Calculations on the gas-phase reaction Sc(iPr)Cl2 → ScCl2 + iPr with a collision-limit estimate on ωB97M(2)//PBE0-D3(BJ) (remark: not checked against measurements) yield an upper bound on log10(k∞/s⁻¹) at 200 °C of -10.0, an upper bound on log10(k∞/s⁻¹) at 300 °C of -5.0 and an upper bound on log10(k∞/s⁻¹) at 400 °C of -1.4. With transition-state theory on r2SCAN+rVV10, we obtain for tetrakis(ethylmethylamido)hafnium adsorbed on a full inhibitor layer of 3-hexyne (bound by hexyne → C6H9* + ½ H2; 3.2 per nm²) on bare Ru(0001) slab (surface cell area 1.57 nm²) (remark: not checked against measurements; with estimated vibrations) a 150 °C rate constant for desorption as the intact molecule, as log10(k/s⁻¹) of 11.7. Calculations on the gas-phase reaction Hf(tBu)(NMe2)3 → Hf(NMe2)3 + tBu with a collision-limit estimate on ωB97M-V//PBE0-D3(BJ) (remark: not checked against measurements) yield an upper bound on log10(k∞/s⁻¹) at 200 °C of -11.2, an upper bound on log10(k∞/s⁻¹) at 300 °C of -5.7 and an upper bound on log10(k∞/s⁻¹) at 400 °C of -1.9. Calculations on the gas-phase dissociative electron attachment e⁻ + WO2Br → WOBr + O⁻ with ωB97M-V//ωB97X-D3(BJ) (remark: not checked against measurements) yield a thermochemical reaction threshold ΔE(0 K) of 5.51 eV. Calculations on an isolated pair of neutral Mg and Ni atoms (lowest electronic state found, relative to the separate atoms) with scalar-relativistic MP2 (remark: not checked against measurements; less sure, as one determinant describes the pair poorly) yield a V(r = 1.2 Å) of 20.66 eV. Calculations on acetylacetone (enol) adsorbed on Si(100)-(2×1), with one F on each dimer atom (coverage 0.85 per nm², intact) with r2SCAN+rVV10 yield a surface deformation energy of 0.17 eV, an adsorbate distortion energy of 0.04 eV, an adsorbate-surface interaction energy relative to the deformed fragments of -1.00 eV and an E_c^nl contribution to E_ads of -0.44 eV. With HSE06 on r2SCAN geometries, we obtain for an O atom (bonded to 2 In and 1 Zn; 2.67 Å from the defect) at interstitial H (charge -1; as H on metal; nearest metals In at 1.8 Å, Zn at 2.2 Å, Zn at 2.5 Å, Zn at 3.2 Å and In at 3.3 Å) in amorphous In-Ga-Zn oxide (In:Ga:Zn = 5:1:6) (remark: such values missed their lab check; a learned potential made the glass; usually not the lowest form at this charge) a ¹⁷O NMR quadrupolar coupling parameter C_Q of 4.57 MHz. Calculations on the N(C)–H(i) complex in 4H-CSi (P6_3mc) (4H polytype, charge +1, spin 1/2, on the quasi-cubic site of C, about Cs symmetry, nucleus: C with 4 Si at 1.87 to 1.90 Å, 2.32 Å from the atom with the most spin, mean of 2 alike) with r2SCAN on HSE06 geometries (remark: this charge is never the stable one; in a test radical the isotropic part was over 25% off the all-electron value) yield a ¹³C Fermi contact term a of 20.1 MHz and a ¹³C anisotropic hyperfine parameter b (A∥ = a + 2b) of 5.01 MHz. With DFT-r2SCAN, we obtain for an O atom (bonded to 1 In and 2 Ga; to 1 In and 3 Ga without the defect; 2.89 Å from the defect) at interstitial H (charge +1; as a hydroxyl; nearest metals Zn at 2.5 Å, Ga at 2.7 Å, In at 2.8 Å, Zn at 2.9 Å and Zn at 3.0 Å) in amorphous InGaZnO4 of low density (5.53 g/cm³) (remark: such values missed their lab check; a learned potential made the glass) a ¹⁷O NMR quadrupolar coupling parameter C_Q of 4.10 MHz and an EFG asymmetry parameter η of 0.59. Calculations on the gas-phase reaction CpH → Cp + H with a collision-limit estimate on r2SCAN-D4//PBE0-D3(BJ) with Lindemann falloff (remark: not checked against measurements) yield a log10 of an upper bound on the rate constant in s⁻¹ at 300 °C, in 100 Pa of N2 of -12.4. With scalar-relativistic MP2, we obtain for an isolated neutral Al–Zn atom pair (zero of energy at infinitely separated atoms, lowest electronic state obtained) (remark: not checked against measurements) a V(r = 0.2 Å) of 7450.4 eV, a V(r = 0.25 Å) of 4718.9 eV, a V(r = 0.3 Å) of 3083.8 eV, a V(r = 0.35 Å) of 2090.8 eV, a V(r = 0.4 Å) of 1458.7 eV and a V(r = 0.45 Å) of 1045.8 eV. Calculations on a fully strained (unrelaxed in-plane) epitaxial Ti layer on Hf(0001) (3 ML film) with r2SCAN+rVV10 (remark: the slab's magnetism may be an artefact) yield a work function of 3.84 eV, a closest film–substrate contact to Hf, first film layer of 2.96 Å, an abs(μ_spin) per atom (Hirshfeld, top layer) of 1.31 Bohr magnetons and a surface-layer d-band centre with respect to the Fermi level of 1.06 eV. With B3LYP-D4/C-PCM, we obtain for the second intermediate in the aqueous cleavage of the Hf-O bond of HfF3-OSi(OH)3 (a cluster model of a silicate of Hf) by H2O2 (keeping its O-O bond) (3 further explicit waters, etchant at 1 mol/L, a path on which the metal first binds the new group; at this point: with the bond whole and a new group other than water on the metal) a length of the Hf–O bond to the leaving group of 2.295 Å. With LAK, we obtain for beta1-Cu3Al (Fm-3m) (r2SCAN structure) (remark: the lattice has imaginary phonons at 295 K in one or more functionals) a G/A (ballistic) across (001) of 1.03 ×10¹⁵ S/m², a G/A (ballistic) across (110) of 1.02 ×10¹⁵ S/m² and a G/A (ballistic) across (111) of 1.08 ×10¹⁵ S/m². With DFT-PBEsol, we obtain for migration of the bromine interstitial in monoclinic HfO2 (P2_1/c) (path: the lowest for long-range travel within one plane, charge +1) (remark: a rival form or path lies close; not checked against measurements) a migration volume ΔV_m = ∂E_m/∂P of 3.1 Å³, a dE_m/dε for in-plane biaxial strain, (001) plane (ε > 0 in tension) of -181 meV/% and a slope of the hopping barrier versus tensile strain for uniaxial loading along [100] of 6 meV/%. Calculations on a H(i) center in 2H-Se2W with DFT-HSE06 (remark: not checked against measurements) yield a PL FWHM (300 K, hole capture, initial charge 0) of 0.37 eV. With CCSD(T)//PBE0-D3(BJ), we obtain for the gas-phase reaction SeHCl → Se + HCl (remark: not checked against measurements) a ΔH_rxn at 298 K of 123.3 kJ mol⁻¹. With harmonic transition-state theory on optB88-vdW//rev-vdW-DF2, we obtain for the reaction Mo(NH3)Br2* → MoBr2* + NH3* on Mo/N-terminated β-Mo2N(001) (remark: the same calculation in rev-vdW-DF2 missed its lab check on barriers; the program warned about an electronic state) a log10 of the reverse rate constant in s⁻¹ at 300 °C, per site at unit coverages of 4.8. With binary-encounter-Bethe (BEB) theory on Hartree-Fock orbitals with an ωB97M-V threshold, we obtain for gaseous SiF3(acac) (name: (acetylacetonato)trifluorosilane) (remark: not checked against measurements) an electron-impact TICS at 12 eV of 0.240 Å², an electron-impact TICS at 15 eV of 0.682 Å², an electron-impact TICS at 20 eV of 2.96 Å², an electron-impact TICS at 30 eV of 8.39 Å², an electron-impact TICS at 50 eV of 14.2 Å² and an electron-impact TICS at 70 eV of 16.3 Å². Calculations on the aqueous cleavage of the Si-N bond of Si(NHSiH3)2(NH2)-NH2 (a cluster model of silicon nitride) by HF2⁻ (3 further explicit waters, etchant at 1 mol/L, associative path) with DLPNO-CCSD(T)/CBS//B3LYP-D4 plus ωB97M-V/SMD solvation (remark: this method missed its lab check; the change with temperature is unreliable; ωB97M-V's Si-N barriers are far below those from measured etch rates) yield a per-bond log10 TST rate (rate in s⁻¹) for 1 M etchant at T = 80 °C of 5.3. Calculations on gaseous RuI(CO)2 (name: dicarbonyliodoruthenium) with ωB97M-V//ωB97X-D3(BJ) (remark: not checked against measurements; unsure, as CCSD(T) disagrees) yield an adiabatic EA of 2.60 eV. With DFT-HSE06, we obtain for the Zr(Si)–O(i) complex in α-quartz O2Si (charge +2, spin 1, about C1 symmetry, nucleus: O with 2 Si at 1.57 to 1.65 Å, 3.31 Å from the atom with the most spin) a smallest-magnitude principal value of the ¹⁷O hyperfine tensor of -1.94 MHz, a principal component of A(¹⁷O) with the second-largest magnitude of -2.10 MHz, a ¹⁷O principal hyperfine coupling constant (largest in magnitude) of -6.11 MHz and a core spin-polarisation contribution to A_iso(¹⁷O) of 0.84 MHz. With HSE06//r2SCAN+rVV10, we obtain for the removal of one surface atom as InF3(g) on F-covered InP(110) at a coverage of 8.2 F atoms/nm², starting from the clean surface (1.47 nm² supercell) (remark: not checked against measurements; a rebuilt layer, which a real surface needn't reach; an upper bound) a ΔE_rem (minimum over sites found, any ligands supplied by the surface) of 3.28 eV. With B2GP-PLYP-D3(BJ)//ωB97X-D3(BJ), we obtain for the electron-induced dipolar dissociation of gaseous SiHClBr2 into Cl⁻ and SiHBr2⁺ (remark: not checked against measurements) a thermochemical reaction threshold ΔE(0 K) of 8.62 eV. With HSE06 ΔSCF on r2SCAN+rVV10 geometries, we obtain for a C atom (in C5HF6O2, which has no bond to the surface; bonded to O and 2 C; one of 2 alike) of reacted hexafluoroacetylacetone (enol) (split into C5HF6O2 (with no bond to the surface) and H (on N)) on (0001) surface of β-Si3N4 with NH2 and NH coverages of 6.0 and 6.0 nm⁻² (adsorbate coverage of 0.67 per nm²) (remark: its lab check passed, but had no case like this; other products may be lower; less sure, as electrons probably drifted into a level that the hole pulls down) a binding energy E_b of the carbon 1s level with respect to the vacuum level of the surface without adsorbates (calibrated to one measured line) of 291.21 eV. Calculations on an N atom (bonded to 2 N, and to Rh of the surface) of intact adsorbed benzotriazole on Rh(111) (clean surface) (adsorbate coverage of 1.01 per nm²) with RPBE ΔSCF on r2SCAN+rVV10 geometries (remark: not checked against measurements) yield a core-level N 1s binding-energy shift (relative to N bonded to 2 N in gaseous benzotriazole, after adding the adsorbate-free surface's work function) of -1.85 eV. Calculations on CH3CH(CH3)NCH2 on Si-terminated CoSi2(111) with detailed balance with unit sticking on r2SCAN+rVV10//rev-vdW-DF2 (remark: the same calculation in rev-vdW-DF2 missed its lab check on binding energies) yield a log10 k_des(200 °C) in s⁻¹ of 0.5, a log10 k_des(300 °C) in s⁻¹ of 3.6 and a log10 k_des(400 °C) in s⁻¹ of 5.8. With r2SCAN+rVV10//rev-vdW-DF2, we obtain for the Ir(111)-mediated dissociation Si(CH3)(OC(CF3)(CHC(CF3)(O)))_ad → SiOC(CF3)(CHC(CF3)(O))_ad + CH3_ad (remark: not checked against measurements) a ΔE_rxn (species adsorbed separately) of 0.71 eV. With DFT-r2SCAN, we obtain for the Vac(In)–Vac(O) complex in bixbyite In2O3 (Ia-3) (energetically preferred configuration in each charge state) (remark: not checked against measurements) a relaxation volume in charge state -1 with the Fermi level at the valence band maximum of 3.4 Å³, a charge-state -1 relaxation volume, Fermi level pinned to the conduction band edge of -2.0 Å³, a min. slope of formation energy vs. (001) biaxial tensile strain across orientational variants of the defect, q = -1, E_F = VBM of -58 meV/%, a (dE_f/dε_∥)_max over orientations, (001) biaxial strain, tension positive, q = -1, E_F = E_VBM of -23 meV/%, a strain derivative of the defect formation energy for uniaxial stress along [110] (tensile strain positive), charge state -1, E_F at the VBM, minimum over defect orientations of -46 meV/% and a maximum strain derivative of the defect formation energy over orientations, uniaxial tension along [110], charge state -1, Fermi level at the VBM of 28 meV/%. With DFT-HSE06, we obtain for a W(C) center in cubic diamond (C) (remark: not converged with the cell's size; spin-orbit coupling matters here, and is left out; less sure for a partly filled d or f shell; the host's gap may be too narrow) a transition level ε(0/−) measured from the VBM of 4.24 eV and a transition level ε(0/−) measured down from the CBM of 1.06 eV. Calculations on B trapped at a vacancy of Si in WSi2 (I4/mmm) (B next to 5 Si and 5 W, including the vacancy's formation, B taken from B2H6 with release of H2, removed Si referred to the pure element) with DFT-r2SCAN (remark: not checked against measurements; vacancy energies converge slowly with the cell's size in this crystal) yield a solution energy E_sol excluding zero-point energy of 1.58 eV and a ZPE-corrected solution energy of 1.19 eV. Calculations on the gas-phase ion-pair formation e⁻ + MoMeF → MoF⁺ + CH3⁻ + e⁻ with B2GP-PLYP-D3(BJ)//ωB97X-D3(BJ) (remark: not checked against measurements) yield a thermochemical reaction threshold ΔE(0 K) of 10.39 eV.